First-principles data

[PBEsol on r²SCAN geometries] added Pt atom in a-Al2O3, charge 0, mean over cells' lowest sites (remark: not checked against measurements; a learned potential made the glass): solution energy (against bulk Pt) = 2.61 eV, solution energy (against a free Pt atom) = -3.80 eV
[optB86b-vdW on r²SCAN geometries] ScAl (Pm-3m, No. 221), Ru_{Al} center (remark: not checked against measurements): solution energy (against bulk Ru and bulk Al) = -0.61 eV
[r2SCAN] niobium trialuminide (NbAl3) (I4/mmm, No. 139), Co_{Nb} center (remark: not checked against measurements): solution energy (against bulk Co and bulk Nb) = 1.97 eV
[HSE06 on r²SCAN geometries] one Y interstitial in FSG (SiOF) with 7% F, charge 0, mean over cells' lowest sites (remark: not checked against measurements; the glass is a bond-switching model; charge or spin leaves the guest in some cells): solution energy (against a free Y atom) = -3.16 eV
[r2SCAN] AuAl2 (Fm-3m), Mo on Al's site (remark: not checked against measurements; may not be converged with the cell's size): solution energy (against bulk Mo and bulk Al) = 2.70 eV
[PBEsol on r²SCAN geometries] added Ru atom in a-Y2O3, charge +4, Fermi level at mid-gap, mean over cells' lowest sites (remark: not checked against measurements; a learned potential made the glass; the glass settled further in some cells): solution energy (against bulk Ru) = 4.10 eV, solution energy (against a free Ru atom) = -3.67 eV
[r2SCAN] added Nb atom in a-TaC, relaxed from the largest voids, mean over sites (remark: not checked against measurements; a learned potential made the glass; an estimate, as the glass settled further at some sites; the glass settled further at some sites): solution energy (against bulk Nb) = -1.36 eV
[HSE06 on r²SCAN geometries] an extra Ni atom in phosphosilicate glass with one P to eight Si, charge +2, Fermi level at mid-gap, mean over cells' lowest sites (remark: not checked against measurements; the glass is a bond-switching model): solution energy (against a free Ni atom) = -1.33 eV
[PBEsol on rescaled r²SCAN geometries] tantalum disilicide (TaSi2) (P6222, No. 180), P bound to the Si vacancy, P next to 5 Ta and 7 Si, including the vacancy's formation, P taken from P2 gas, removed Si referred to the pure element (remark: not checked against measurements): solution energy (without zero-point energy) = -1.10 eV, solution energy (with zero-point energy from r2SCAN) = -1.07 eV
[PBEsol on rescaled r²SCAN geometries] vanadium aluminum carbide (V2AlC) (P63/mmc, No. 194), O bound to the Al vacancy, O next to 2 Al and 2 V, including the vacancy's formation, O taken from O2 gas, removed Al referred to the pure element (remark: not checked against measurements): solution energy (without zero-point energy) = -0.62 eV, solution energy (with zero-point energy from r2SCAN) = -0.58 eV
[RPBE on rescaled r²SCAN geometries] palladium silicide (Pd2Si) (P-62m, No. 189), Cl bound to the Si vacancy, the lowest of the inequivalent Si sites, Cl next to 9 Pd, including the vacancy's formation, Cl taken from Cl2 gas, removed Si referred to the pure element (remark: not checked against measurements): solution energy (without zero-point energy) = 2.47 eV, solution energy (with zero-point energy from r2SCAN) = 2.49 eV
[r2SCAN] tantalum hemicarbide (Ta2C) (P-3m1, No. 164), In_{Ta} center (remark: not checked against measurements): solution energy (against bulk In and bulk Ta) = 3.26 eV
[r2SCAN] zirconium carbide (ZrC) (Fm-3m, No. 225), Si_{Zr} center, rich limits set by the pure elements or spontaneous vacancies, ignoring other compounds (remark: not checked against measurements): solution energy (Zr-rich, Si from bulk Si) = 4.77 eV, solution energy (C-rich, Si from bulk Si) = 3.63 eV
[PBEsol on r²SCAN geometries] Ru2Al3 (I4/mmm, No. 139), Ir_{Ru} center, rich limits set by the pure elements or spontaneous vacancies, ignoring other compounds (remark: not checked against measurements): solution energy (Ru-rich, Ir from bulk Ir) = -0.70 eV, solution energy (Al-rich, Ir from bulk Ir) = -2.38 eV
[PBEsol on r²SCAN geometries] dimolybdenum carbide (Mo2C) (Pbcn, No. 60), Na_{Mo} center, rich limits set by the pure elements or spontaneous vacancies, ignoring other compounds (remark: not checked against measurements): solution energy (Mo-rich, Na from bulk Na) = 2.85 eV, solution energy (C-rich, Na from bulk Na) = 2.55 eV
[r2SCAN] TiSi (Pnma), interstitial Mg (remark: not checked against measurements; it pushes an atom of Si off its site): solution energy (against bulk Mg) = 5.70 eV
[RPBE on r²SCAN geometries] OsAl (Pm-3m, No. 221), La_{Os} center, rich limits set by the pure elements or spontaneous vacancies, ignoring other compounds (remark: not checked against measurements): solution energy (Os-rich, La from bulk La) = 2.83 eV, solution energy (Al-rich, La from bulk La) = 2.10 eV
[HSE06 on r²SCAN geometries] added Rh atom in a-Si4O5N2, charge +2, Fermi level at mid-gap, mean over cells' lowest sites (remark: not checked against measurements; a learned potential made the glass; an electronic state is unsure): solution energy (against a free Rh atom) = 0.21 eV
[RPBE on rescaled r²SCAN geometries] platinum (Pt) (Fm-3m, No. 225), P_{i} center, most stable site, P next to 6 Pt, P taken from P2 gas (remark: not checked against measurements; run without spin, though r2SCAN would give the crystal moments): solution energy (without zero-point energy) = -0.24 eV, solution energy (with zero-point energy from r2SCAN) = -0.18 eV
[r2SCAN] Ta4N5 (I4/m), Cd on Ta's site (remark: not checked against measurements): solution energy (against bulk Cd and bulk Ta) = 4.47 eV
[r2SCAN] an extra Ga atom in amorphous Cu50Ta50, relaxed from the largest voids, mean over sites (remark: not checked against measurements; a learned potential made the glass): solution energy (against bulk Ga) = -0.13 eV, solution energy at the easiest hop's saddle (against bulk Ga) = 0.77 eV
[r2SCAN] tantalum carbide (TaC) (Fm-3m, No. 225), vanadium incorporated on the Ta sublattice, rich limits set by the pure elements or spontaneous vacancies, ignoring other compounds (remark: not checked against measurements): solution energy (Ta-rich, V from bulk V) = -0.51 eV, solution energy (C-rich, V from bulk V) = -1.14 eV
[optB86b-vdW on r²SCAN geometries] ditungsten carbide (W2C) (P-31m, No. 162), Rh_{C} center, the lowest of the inequivalent sites, rich limits set by the pure elements or spontaneous vacancies, ignoring other compounds (remark: not checked against measurements): solution energy (W-rich, Rh from bulk Rh) = 4.08 eV, solution energy (C-rich, Rh from bulk Rh) = 4.24 eV
[RPBE on rescaled r²SCAN geometries] molybdenum mononitride (MoN) (Pnma, No. 62), O_{i} center, most stable site, O takes a site of N and pushes that atom out, O next to 6 Mo and 4 N, host N displaced off the lattice sites, O taken from H2O with release of H2 (remark: not checked against measurements; the defect's cell may have distorted, which slightly raises its energy; the lowest interstitial has a host atom off its site, which may take a high barrier to reach; in the undisturbed crystal it would dissolve less, bind to vacancies much more strongly and perhaps move faster): solution energy (without zero-point energy) = 3.70 eV, solution energy (with zero-point energy from r2SCAN) = 3.48 eV
[PBEsol on r²SCAN geometries] RuAl (Pm-3m), Nb on Ru's site, rich limits set by the pure elements or spontaneous vacancies, ignoring other compounds (remark: not checked against measurements): solution energy (Ru-rich, Nb from bulk Nb) = 0.73 eV, solution energy (Al-rich, Nb from bulk Nb) = -0.52 eV
[optB86b-vdW on r²SCAN geometries] VN (P-6m2), interstitial Re (remark: not checked against measurements; it pushes an atom of V off its site): solution energy (against bulk Re) = 11.36 eV
[PBEsol on r²SCAN geometries] Ta2AlC (P63/mmc, No. 194), Sb_{C} center (remark: not checked against measurements): solution energy (against bulk Sb and diamond) = 8.77 eV
[r2SCAN] pentatitanium trisilicide (Ti5Si3) (P63/mcm, No. 193), K_{Si} center, rich limits set by the pure elements or spontaneous vacancies, ignoring other compounds (remark: not checked against measurements): solution energy (Ti-rich, K from bulk K) = 6.02 eV, solution energy (Si-rich, K from bulk K) = 8.19 eV
[PBEsol on r²SCAN geometries] osmium (Os) (P63/mmc, No. 194), Ag_{Os} center (remark: not checked against measurements): solution energy (against bulk Ag) = 2.51 eV
[PBEsol on r²SCAN geometries] added magnesium atom in amorphous SiOₓ at x = 1.75, charge 0, mean over cells' lowest sites (remark: not checked against measurements; the glass is a bond-switching model): solution energy (against bulk Mg) = 0.79 eV, solution energy (against a free Mg atom) = -0.92 eV
[HSE06 on r²SCAN geometries] interstitial Sn in a-SiCN:H with 21 at.% H, charge +2, Fermi level at mid-gap, mean over cells' lowest sites (remark: not checked against measurements; the glass is a bond-switching model; the guest binds to a flaw of the glass in some cells; the glass settled further in some cells): solution energy (against a free Sn atom) = -1.23 eV
[r2SCAN] added W atom in a-SiO2, charge 0, mean over cells' lowest sites (remark: not checked against measurements; a learned potential made the glass): solution energy (against bulk W) = 5.65 eV, solution energy (against a free W atom) = -2.27 eV